Calculated properties

* L12 GeNi3, (311) face, 5.3 Å slab: WC density of states within about 0.2 eV of the Fermi energy 1.043 states/eV per atom
* InGa3 (space group I4/mmm), (100) surface, 4.1 Å film: HISS (remark: doubtful) density of states within about 0.2 eV of the Fermi energy 0.337 states/eV per atom